| compound | symmetry | case | theory | remark | Seebeck coefficient α for a doping density of 1e+18/cm³ at 900 K [μV/K] | Seebeck coefficient α for a doping density of 1e+19/cm³ at 900 K [μV/K] | Seebeck coefficient α for a doping density of 1e+20/cm³ at 900 K [μV/K] | Seebeck coefficient α for a doping density of 1e+21/cm³ at 900 K [μV/K] |
|---|---|---|---|---|---|---|---|---|
| BaSnF6 | R-3 | electrons | HSE06 with spin–orbit coupling | - | -576 | -378 | -191 | -57 |
| CaPdP2O7 | Imma | holes | r2SCAN with spin–orbit coupling | The undoped crystal's own electrons and holes change the coefficient by 10 μV/K or more up to 10¹⁸ per cm³ at 600 K and up to 10¹⁹ at 900 K, and the second set's often at heavier doping and lower temperature too. Those values hang on the gap, and on giving electrons and holes the same relaxation time. r2SCAN usually makes a gap too narrow. HSE06 gives these bands a gap of 2.38 eV | 434 | 447 | 318 | 107 |
| magnesium beryllium nitride (MgBe₂N₂) | P-3m1 | free holes | HSE06 with spin–orbit coupling | - | 746 | 548 | 351 | 171 |
| KBPO₄F | Cc | free holes | r2SCAN with spin–orbit coupling | The holes are so heavy that they may hop rather than move in bands, which the calculation assumes | 894 | 696 | 498 | 299 |
| Al₂Si₄O₁₂ | P-1 | free holes | r2SCAN with spin–orbit coupling | The holes are so heavy that they may hop rather than move in bands, which the calculation assumes | 785 | 586 | 387 | 180 |
| cesium hexachlorocerate(IV) | P-3m1 | negative charge carriers (e⁻) | HSE06 with spin–orbit coupling | The electrons are so heavy that they may hop rather than move in bands, which the calculation assumes | -865 | -666 | -467 | -266 |
| RbGaCl4 | Pnma | holes | r2SCAN with spin–orbit coupling | The holes are so heavy that they may hop rather than move in bands, which the calculation assumes | 834 | 636 | 437 | 241 |
| Ca₄O₃F₂ | C2/m | negative charge carriers (e⁻) | HSE06 with spin–orbit coupling | - | -566 | -370 | -186 | -75 |